Simulation summary

Rh(CO)⁻ formation by gas-phase elimination of atomic Br from RhBr(CO)⁻ by ωB97M-V//ωB97X-D3(BJ) (remark: not checked against measurements; unsure, as CCSD(T) disagrees) -> dissociation energy D_0 4.63 eV
PbNbS2 in P6_3/mmc, relaxed using the r2SCAN functional by r2SCAN + SOC + Boltzmann transport with a constant mean free path (remark: the same calculation in r2SCAN missed its lab check; so anisotropic that a polycrystal's value can lie far from the mean) -> ordinary low-field Hall coefficient RH for B ∥ a at 295 K (negative for electrons) 8.63 ×10⁻¹⁰ m³/C, normal Hall coefficient at 295 K in a weak magnetic field parallel to c (negative for n-type conduction) 6.48 ×10⁻¹⁰ m³/C, ordinary ⟨RH⟩ (295 K, B → 0, orientation average) 7.91 ×10⁻¹⁰ m³/C
dissociation step *CH3C(C)C → *CH3CC + *C on the (111) facet of Ir by RPBE//rev-vdW-DF2 -> activation energy from the adsorbed reactant 1.12 eV
methylated a-SiO2 representing SiOCH, with surface densities of 2.8 nm⁻² for Si-CH3 and 1.4 nm⁻² for OH, reaction [C4H10O3Si]H* + RuO4 → [C4H10O3Si]RuO3(OH)* at a full inhibitor layer of butyltrihydroxysilane (bound by Si(nBu)(OH)3 → SiC4H11O3* + H*; 2.8 per nm²), less one molecule per cell,, A = 1.45 nm² per cell by r2SCAN+rVV10 (remark: not checked against measurements; an unconfirmed saddle; one patch of a glass that a learned potential made; the slab may have a lower form) -> energy of the transition state with respect to the separated reactants 0.58 eV, energy barrier with respect to the adsorbed state 1.41 eV
gas-phase reaction Al(N(CH3)2)2(CH3O) → AlH(N(CH3)2)(CH3O) + CH3NCH2 by optB88-vdW//PBE0-D3(BJ) (remark: the same calculation in ωB97M-V missed its lab check on main-group barriers) -> ΔH‡ at 298 K for one step 154.0 kJ mol⁻¹
aqueous-phase Si–Br bond breaking by F⁻ attack on a SiH(SiH3)2–Br cluster representing silicon after halogen etching, plus 3 explicit H2O, etchant conc. 1 M, proceeding associatively by B3LYP-D4/C-PCM (remark: this method missed its lab check; rough, as its top isn't a saddle) -> free energy difference at 25 °C between the two points that fix the ωB97M-V barrier (upper minus lower) 39.6 kJ mol⁻¹
isolated system of one neutral tellurium atom and one neutral lanthanum atom, ΔE = E_pair − ΣE_atom, lowest electronic state identified by scalar-relativistic PBE0 (remark: not checked against measurements) -> interaction energy at a separation of 0.35 Å 10415.8 eV, interaction energy at a separation of 0.4 Å 7229.6 eV, interaction energy at a separation of 0.45 Å 5168.1 eV, interaction energy at a separation of 0.5 Å 3769.9 eV, interaction energy at a separation of 0.6 Å 2062.9 eV, interaction energy at a separation of 0.7 Å 1242.2 eV
amorphous phase of In-Ga-Zn-O with 2:1:1 cation stoichiometry, Ga atom (with a share of the trapped electrons; neighbours O at 2.01, 2.04, 2.05 and 2.13 Å; nearest metal Zn at 2.69 Å; 1.56 Å from the defect) at an O vacancy (charge 0; the missing O was bonded to 2 Ga and 1 Zn; nearest metals Zn at 1.5 Å, Ga at 1.6 Å, Ga at 2.3 Å, Ga at 2.5 Å and Ga at 3.4 Å) by r2SCAN ΔSCF (remark: not checked against measurements; a learned potential made the glass) -> core-electron binding energy shift ΔCEBE of Ga 2p from the Ga mean in the defect-free film -0.32 eV